[r²SCAN+rVV10] bare W(110), Hf atom (bonded to 4 F, and to W of the surface) of intact adsorbed HfF4, coverage 0.88 per nm²: shortest Hf–F bond = 1.90 angstrom, max. Hf-F bond distance = 2.06 angstrom, d(Hf–W_surf) = 2.77 angstrom, height relative to the topmost heavy atom of the surface before adsorption = 2.4 angstrom
[DD-r²SCAN] InGaZnO4 (P2/m), interstitial N, with its cations ordered, net spin 1 μB at charge +2 and 2 μB at charge +1, in a metastable form at charge +2 (remark: one charge is never the lowest (negative U)): mass-weighted atomic displacement between the relaxed +2 and +1 charge states = 5.33 amu^½ Å, largest atomic displacement between the +2 and +1 charge states = 0.39 angstrom
[HSE06//r²SCAN+rVV10] β-phase Si3N4(0001) with 6.0 nm⁻² NH2 and 6.0 nm⁻² NH, with 4.0 nm⁻² NH2 exchanged for Br, reaction NH2(surface) + HBr(g) → Br(surface) + NH3(g), lateral cell area of 1.50 nm² (remark: not checked against measurements): coverage-averaged reaction energy, 0 → this coverage = -0.31 eV, mean energy change of the reaction on going from 2.0 nm⁻² to this coverage = -0.23 eV
[HISS] quartz (silica) (P3221), niobium substituting for silicon, spin state with total moment 2 μB for defect charge -1 and 1 μB for defect charge -2: mass-weighted atomic displacement between the relaxed -1 and -2 charge states = 10.91 amu^½ Å, largest atomic displacement between the -1 and -2 charge states = 1.43 angstrom
[r2SCAN meta-GGA] diamond-cubic germanium, pair made of an oxygen interstitial defect and a substitutional silicon impurity, 0 charge state, lattice parameters fixed at experimental values (remark: such values missed their lab check; one k-point can split like atoms by about 0.3 eV): initial-state Ge 2p ΔBE referenced to the defect-free host (1 atom, distance to defect center 2.5 Å, algebraic minimum over 2 nonequivalent sites at that distance) = -0.30 eV, initial-state Ge 2p core-level shift (CLS, binding-energy scale) from pristine bulk for one atom in the shell 2.5 Å from the defect center, higher in value of the shell's 2 site classes = -0.06 eV, Ge 2p core-electron binding energy shift ΔCEBE referenced to defect-free bulk (initial-state model, mean of 2 atoms at a distance of 2.8 Å from the defect centre) = -0.21 eV, Ge 2p E_B(defective) − E_B(pristine) in the initial-state picture for an atom 3.7 Å from the defect centre = 0.05 eV, initial-state Ge 2p core-level binding energy shift relative to the pristine crystal, averaged over 2 atoms at 3.8 Å from the defect center (lower value of 2 inequivalent site types at that distance) = -0.14 eV, initial-state Ge 2p core-level shift (CLS, binding-energy scale) from pristine bulk for one atom in the shell 3.8 Å from the defect center, higher in value of the shell's 2 site classes = 0.04 eV
[r²SCAN + T-matrix and Boltzmann transport] w-aluminum nitride, arsenic substituting for nitrogen, neutral defects, 1 × 10²⁰ cm⁻³, directionally averaged (remark: this method missed its lab check): phonon thermal conductivity at 200 K = 192 W/m-K, phonon thermal conductivity at 400 K = 107 W/m-K, phonon thermal conductivity at 600 K = 76.8 W/m-K
[r2SCAN meta-GGA] monoclinic hafnium oxide (P21/c), argon interstitial defect: Ar–O nearest-neighbour bond length for charge -1 = 2.38 angstrom
[r²SCAN+rVV10] Mo(110) with Mn in a quarter of its top layer (remark: the added element's arrangement is assumed): electron work function = 4.6 eV
[harmonic transition-state theory on optB88-vdW//rev-vdW-DF2] reaction AlH3(N(CH3)3)* → AlH3* + N(CH3)3* on Ir(111) precovered with 11.6 F per nm², simulation cell of 1.03 nm² in the surface plane (remark: the same calculation in rev-vdW-DF2 missed its lab check on clean surfaces' barriers; only an estimate, as no saddle converged; may be too fast, as any rise to the separated fragments isn't counted): log10 of the reactive sticking coefficient at 300 °C, neglecting site blocking by the layer = 0.0
[PBE0-D3(BJ)//ωB97X-D3(BJ)] Cl-atom loss on electron ionization of gaseous HfCl4 (products: HfCl3⁺ + Cl + 2 e⁻) (remark: not checked against measurements): thermodynamic threshold energy at 0 K = 12.93 eV
[LC-ωPBE-D3(BJ)/SMD//B3LYP-D4] aqueous-phase scission of the silicon–oxygen bond in Si(OH)2F-OSiH3 (a molecular model for SiO2) by the HF2⁻ ion, explicit solvation by 3 further H2O, 1 mol dm⁻³ etchant, by an associative mechanism (remark: this method missed its lab check): overall free-energy barrier ΔG‡ (25 °C, largest climb from the reactants or any earlier minimum) = 46.3 kJ/mol, log10 of the per-bond transition state theory rate in s⁻¹ at 25 °C in 1 M etchant = 4.7
[RPBE ΔSCF on r²SCAN+rVV10 geometries] clean RuAl(110), surface Ru atom (bonded to 6 Al and 4 Ru, and to 2 O of the adsorbate; 0.1 Å above the adsorbate-free surface's top heavy atom) beside reacted O3 (split into 3 × O (on Al and Ru)), adsorption density 1.00 nm⁻² (remark: its lab check passed, but had no case like this; other products may be lower): Ru 3d5/2 relative binding energy (substrate line set to zero) = 0.77 eV